DFT results

amorphous In-Zn mixed oxide with a molar In-to-Zn ratio of 1:2, O atom (bonded to 1 In and 3 Zn; 2.97 Å from the defect) at an O vacancy (charge +2; the missing O was bonded to 1 In and 3 Zn; nearest metals In at 2.3 Å, Zn at 2.4 Å, Zn at 2.5 Å, Zn at 2.7 Å and Zn at 3.3 Å) by HSE06 on r²SCAN geometries (remark: such values missed their lab check; a learned potential made the glass; the sign means little, as η is near 1) -> quadrupole coupling C_Q of ¹⁷O -1.42 MHz
amorphous InGaZnO<sub>4</sub> with a low mass density of 4.75 g cm⁻³, O atom (bonded to 2 Ga and 1 Zn; 2.82 Å from the defect) at an O vacancy holding one H (charge -1; as H on metal; the missing O was bonded to 2 In and 1 Ga; nearest metals Ga at 1.7 Å, In at 2.6 Å, Ga at 3.2 Å, Zn at 3.3 Å and In at 3.5 Å) by LAK on r²SCAN geometries (remark: such values missed their lab check; a learned potential made the glass; it may ionize in a larger cell; metals trap two of the electrons, and in HSE06 such forms are almost never as stable as charge +1; the sign means little, as η is near 1) -> quadrupole coupling C_Q of ¹⁷O -4.65 MHz
amorphous In-Ga-Zn-O (In:Ga:Zn = 2:1:1), O atom (bonded to 2 In and 1 Ga at 1.80 to 2.19 Å), defect-free, quenched sample 1 by r2SCAN meta-GGA (remark: such values missed their lab check; a learned potential made the glass) -> quadrupole coupling C_Q of ¹⁷O 5.45 MHz, field-gradient asymmetry η 0.61
amorphous Ga-Zn oxide (Ga:Zn = 2:1), O atom (bonded to 2 Ga and 1 Zn at 1.86 to 2.00 Å), defect-free, quenched sample 1 by HSE06 on r²SCAN geometries (remark: such values missed their lab check; a learned potential made the glass) -> quadrupole coupling C_Q of ¹⁷O 3.33 MHz
amorphous In-Ga-Zn oxide (In:Ga:Zn = 10:1:1), O atom (bonded to 4 In; 3.37 Å from the defect) at interstitial H (charge -1; as a hydroxyl; nearest metals In at 2.5 Å, In at 2.8 Å, In at 2.8 Å, Ga at 2.8 Å and Zn at 2.9 Å) by HSE06 on r²SCAN geometries (remark: such values missed their lab check; a learned potential made the glass; it may ionize in a larger cell; metals trap two of the electrons, and in HSE06 such forms are almost never as stable as charge +1; includes a lasting rearrangement of the glass) -> quadrupole coupling C_Q of ¹⁷O 3.16 MHz
amorphous In-Ga-Zn-O (In:Ga:Zn = 2:1:3), O atom (bonded to 2 In and 2 Zn; 3.01 Å from the defect) at interstitial H (charge -1; as a hydroxyl; nearest metals In at 2.5 Å, Zn at 2.7 Å, In at 2.8 Å, In at 2.8 Å and In at 3.1 Å) by r2SCAN meta-GGA (remark: such values missed their lab check; a learned potential made the glass; it may ionize in a larger cell; metals trap two of the electrons, and in HSE06 such forms are almost never as stable as charge +1; includes a lasting rearrangement of the glass) -> quadrupole coupling C_Q of ¹⁷O 3.55 MHz, field-gradient asymmetry η 0.33
amorphous In-Ga-Zn-O (In:Ga:Zn = 4:2:3), O atom (bonded to 2 In and 1 Ga; 2.86 Å from the defect) at interstitial H (charge +1; as a hydroxyl; nearest metals Ga at 2.4 Å, In at 2.7 Å, Ga at 2.8 Å, In at 2.8 Å and In at 2.8 Å) by LAK on r²SCAN geometries (remark: such values missed their lab check; a learned potential made the glass) -> quadrupole coupling C_Q of ¹⁷O 4.43 MHz
amorphous In-Ga-Zn-O (In:Ga:Zn = 1:1:4), O atom (bonded to 1 In and 2 Zn; 3.24 Å from the defect) at an O vacancy (charge +2; the missing O was bonded to 1 In, 1 Ga and 1 Zn; nearest metals In at 2.2 Å, Zn at 2.3 Å, Ga at 2.8 Å, Zn at 3.1 Å and Zn at 3.4 Å) by LAK on r²SCAN geometries (remark: such values missed their lab check; a learned potential made the glass) -> quadrupole coupling C_Q of ¹⁷O 3.98 MHz